Calculated properties

diffusion of the interstitial H along the (110) twin boundary in MnP-type NiSi
functional: RPBE
remark: not checked against measurements
segregation energy of the defect from the NiSi lattice interior (negative = trapped at the boundary): -0.08 eV